{"compound": "Cd₄SSeTe₂", "space_group": "Pm", "system": "under 2 GPa pressure", "method": "GGA-PBE", "cell length a [angstrom]": 6.207, "b-axis lattice constant [angstrom]": 4.420, "cell length c [angstrom]": 8.871, "theoretical density [g/cm³]": 5.567, "mean nearest-neighbour distance [angstrom]": 2.637, "shortest center-to-vertex distance in the Cd coordination polyhedron [angstrom]": 2.543}
{"compound": "rutile TiO2", "space_group": "P42/mnm", "system": "-0.75% biaxial strain in the (001) plane", "method": "GFN1-xTB (tight binding)", "CBM effective mass [m₀]": 1.13, "lab value": "unstrained TiO2 (anatase, I41/amd): electron mass 1 m_e (smallest effective mass, slightly oxygen-deficient)"}